We ran DFT-LDA on MnAl₆Si₂(101̄0) surface (P6̄2m) (slab thickness = 17.7 Å) and found that its density of states within about 0.2 eV of the Fermi energy is 0.421 states/eV per atom.